Simulation summary

crystal  symmetry  system  method  remark  result
x = 1.5 composition of a-SiOₓ modeled by Si44O66  -  reaction Si-O + HCl → Si-Cl + H-O of one molecule with one Si-O bond, single 1.66 Å Si-O bond singled out for a low TS, attacked Si center bearing 3 O and 1 Si, outgoing O attached to 2 Si with its other bond 121° from the one that breaks  r2SCAN+rVV10  this method missed its lab check on reaction energies; the glass is a bond-switching model  ΔE_rxn (vs. free molecule + empty glass, negative = favourable) 0.25 eV
amorphous mixed oxide of indium, gallium and zinc in the atomic proportions 2:3:1  -  16 O atoms (those within 4 Å of the defect) at an O vacancy holding one H (charge -1; as H on metal; the missing O was bonded to 1 In and 2 Ga; nearest metals In at 1.8 Å, Ga at 1.8 Å, Ga at 2.4 Å, Zn at 2.8 Å and In at 2.9 Å)  DFT-r2SCAN  not checked against measurements; a learned potential made the glass; metals trap two of the electrons, and in HSE06 such forms are almost never as stable as charge +1; without the cell's charged background, about 0.2 eV higher per unit of positive charge  mean O 1s binding energy shift in the initial-state approximation, relative to the same atoms without the defect -0.14 eV
intermetallic RuTi  Pm-3m  Os impurity, chemical-potential range limited by precipitation of the pure elements or by vacancies forming spontaneously, without other compounds as competing phases  RPBE on r2SCAN geometries  the same calculation in r2SCAN missed its lab check; may not be converged with the cell's size; this route is in doubt  activation energy for Ti-vacancy-mediated diffusion at equilibrium under Ru-rich conditions, referenced to the most stable site 5.65 eV; equilibrium activation energy for diffusion by the Ti vacancy mechanism, relative to its most stable site (Ti-rich limit) 10.09 eV
wurtzite-structure GaN containing 12.5 at.% magnesium and 12.5 at.% tin relative to total cations  -  stress-free, Ga36Mg6Sn6N48 SQS supercell, one configuration  r2SCAN+rVV10  -  V/N_cation 23.84 Å³; axial ratio 1.618; average internal structural parameter u 0.3787
amorphous In-Zn oxide (In:Zn = 2:1)  -  O atom (bonded to 1 In and 2 Zn at 1.92 to 2.17 Å), defect-free, quenched sample 3  DFT-r2SCAN  such values missed their lab check; a learned potential made the glass  ¹⁷O quadrupole coupling C_Q (eQV_zz/h) -1.99 MHz; electric field gradient asymmetry parameter 0.69
monoclinic HfO2  P21/c  N on O's site next to interstitial Li, charge -1, spin 1/2, on the O site with 4 Hf at a mean 2.20 Å, about C1 symmetry, nucleus: O with 4 Hf at 2.10 to 2.27 Å, 2.22 Å from the atom with the most spin  r2SCAN on HSE06 geometries  this charge is never the stable one  Voronoi spin population of the atom 0.079 electrons
amorphous Ga-Zn oxide (Ga:Zn = 1:1)  -  O atom (neighbours Ga at 1.83 Å (which has 4 O), Zn at 1.91 Å (4 O), Zn at 1.94 Å (3 O); 3.03 Å from the defect) at an O vacancy (charge 0; the missing O was bonded to 1 Ga and 2 Zn; nearest metals Ga at 1.5 Å, Zn at 1.6 Å, Zn at 1.8 Å, Zn at 2.9 Å and Zn at 3.8 Å), 1 eV broadening, energy scale calibrated to ZnO's measured peak  r2SCAN with half a core hole  such values missed their lab check; a learned potential made the glass  O K-edge XANES onset energy at σ = 0.25 Mb 531.99 eV; center of gravity of the O K-edge absorption from 528 to 548 eV 538.87 eV; O K-edge XAS peak position (1st of 2 peaks) 536.5 eV; absorption peak position E_peak at the O K edge (peak 2 of 2) 539.8 eV
pristine C54 TiSi2(001)  -  surface Si atom (bonded to Si and 4 Ti, and to 2 C and Co of the adsorbate; level with the adsorbate-free surface's top heavy atom) beside intact adsorbed dicobalt hexacarbonyl tert-butylacetylene, adsorption density 0.64 nm⁻²  RPBE ΔSCF on r2SCAN+rVV10 geometries  its lab check passed, but had no case like this; the thin slab distorts; the surface is metastable, as it has a lower form; partly dissociated, with a bond stretched by over 18%  binding energy of the Si 2p3/2 photoemission line (zero at the Fermi level, calibrated using one measured line) 99.74 eV; Si 2p3/2 binding energy shift relative to the substrate peak 0.66 eV